First-principles data

| formula | space group | system | theory | result |
|---|---|---|---|---|
| ScCo2In | P4/mmm, no. 123 | Va_{Co}⁰ center, periodic cell with 32 atoms | HISS | density of states within about 0.4 eV of the Fermi energy 0.257 states/eV per atom |
| LaBiO2Br2 | P4mm, no. 99 | - | SevenNet-l3i5+D3(BJ) (machine-learned potential) | V/N 20.8 Å³/atom |